Calculated properties

AM05 gives Ba6BiB3S12 [#14] a theoretical E_gap of 2.48 eV.